DFT results

When Pt4Ni3 intermetallic (space group R3, no. 146) (NSP calculation) is calculated with GGA-PBEsol, the density of states within about 0.4 eV of the Fermi level is 1.848 states/eV per atom and the energy relative to the ferromagnetic start is 32.96 meV per Ni atom.
When Sc6TeSe4 (space group C2/m) (on the lattice of Sc6TeS4) is calculated with GGA-PBEsol, the density of states within about 0.4 eV of the Fermi level is 0.586 states/eV per atom.